IrCuZn₂ in Cmmm
functional: r2SCAN
spectral width of the hyperbolic regime: 0.00 eV
average interband contribution to Im(ε) in the 800–2500 nm range: 20

Nb₂Mo₃ in I4/mmm
functional: r2SCAN
average Nb Bader charge: 0.60 e
average Mo Bader charge: -0.40 e